At the r²SCAN level, Sr2SiN2 in Cmce, No. 64 shows a percentage of solar radiation absorbed by an opaque slab of 72 %, a visible light transmission (VLT) through a 10 nm film of 76 %, a width of the hyperbolic region of 1.15 eV and an average interband dielectric loss factor ε″ over the 800–2500 nm band of 1.5.
At the r²SCAN+rVV10 level, Ac4Bi2N2S in C2/m, No. 12 shows a percentage of solar radiation absorbed by an opaque slab of 70 %, a visible light transmission (VLT) through a 10 nm film of 50 %, a width of the hyperbolic region of 0.06 eV and an average interband dielectric loss factor ε″ over the 800–2500 nm band of 2.5.
At the r²SCAN level, BaPt in Cmcm shows a percentage of solar radiation absorbed by an opaque slab of 56 %, a visible light transmission (VLT) through a 10 nm film of 34 %, a width of the hyperbolic region of 0.00 eV and an average interband dielectric loss factor ε″ over the 800–2500 nm band of 15.
At the r²SCAN level, EuAgSeF in P4/nmm, No. 129 shows a percentage of solar radiation absorbed by an opaque slab of 80 %, a visible light transmission (VLT) through a 10 nm film of 81 %, a width of the hyperbolic region of 0.00 eV and an average interband dielectric loss factor ε″ over the 800–2500 nm band of 3.1.
According to r²SCAN+rVV10, Rb2Tl2Te3 in C2/m, No. 12 has a percentage of solar radiation absorbed by an opaque slab of 65 %, a visible light transmission (VLT) through a 10 nm film of 68 %, a width of the hyperbolic region of 0.66 eV and an average interband dielectric loss factor ε″ over the 800–2500 nm band of 11.
According to r²SCAN+rVV10, SrZn2Bi2 in P-3m1 has a percentage of solar radiation absorbed by an opaque slab of 57 %, a visible light transmission (VLT) through a 10 nm film of 24 %, a width of the hyperbolic region of 0.00 eV and an average interband dielectric loss factor ε″ over the 800–2500 nm band of 4.7.
According to r²SCAN, Ra2EuWO6 in Fm-3m, No. 225 has a percentage of solar radiation absorbed by an opaque slab of 84 %, a visible light transmission (VLT) through a 10 nm film of 97 % and an average interband dielectric loss factor ε″ over the 800–2500 nm band of 4.7.
At the r²SCAN level, LiBaAgAs2 in I-4m2, No. 119 shows a percentage of solar radiation absorbed by an opaque slab of 63 %, a visible light transmission (VLT) through a 10 nm film of 36 %, a width of the hyperbolic region of 0.00 eV and an average interband dielectric loss factor ε″ over the 800–2500 nm band of 7.5.
At the r²SCAN+U level, NaMn3V4O12 in C2/m, No. 12 shows a percentage of solar radiation absorbed by an opaque slab of 73 %, a visible light transmission (VLT) through a 10 nm film of 78 % and an average interband dielectric loss factor ε″ over the 800–2500 nm band of 9.7.
At the r²SCAN level, LaY2GaC in P4/mmm, No. 123 shows a percentage of solar radiation absorbed by an opaque slab of 51 %, a visible light transmission (VLT) through a 10 nm film of 26 %, a width of the hyperbolic region of 0.00 eV and an average interband dielectric loss factor ε″ over the 800–2500 nm band of 20.
According to r²SCAN, La3Ge2Cl in Immm, No. 71 has a percentage of solar radiation absorbed by an opaque slab of 61 %, a visible light transmission (VLT) through a 10 nm film of 40 %, a width of the hyperbolic region of 0.00 eV and an average interband dielectric loss factor ε″ over the 800–2500 nm band of 17.
According to r²SCAN, Ra3Bi2MgO9 in P-3m1, No. 164 has a percentage of solar radiation absorbed by an opaque slab of 84 %, a visible light transmission (VLT) through a 10 nm film of 82 %, a width of the hyperbolic region of 0.00 eV and an average interband dielectric loss factor ε″ over the 800–2500 nm band of 2.1.
At the r²SCAN level, Ti2PtAl in F-43m, No. 216 shows a percentage of solar radiation absorbed by an opaque slab of 48 %, a visible light transmission (VLT) through a 10 nm film of 14 % and an average interband dielectric loss factor ε″ over the 800–2500 nm band of 16.
According to r²SCAN, LaMgSiH in P4/nmm, No. 129 has a percentage of solar radiation absorbed by an opaque slab of 49 %, a visible light transmission (VLT) through a 10 nm film of 20 %, a width of the hyperbolic region of 0.00 eV and an average interband dielectric loss factor ε″ over the 800–2500 nm band of 14.
According to r²SCAN+rVV10, ZnSc2Te4 in Fd-3m has a percentage of solar radiation absorbed by an opaque slab of 65 %, a visible light transmission (VLT) through a 10 nm film of 34 % and an average interband dielectric loss factor ε″ over the 800–2500 nm band of 0.72.
At the r²SCAN+rVV10 level, Ba3Mg2Bi4 in C2/m, No. 12 shows a percentage of solar radiation absorbed by an opaque slab of 64 %, a visible light transmission (VLT) through a 10 nm film of 33 %, a width of the hyperbolic region of 0.15 eV and an average interband dielectric loss factor ε″ over the 800–2500 nm band of 1.8.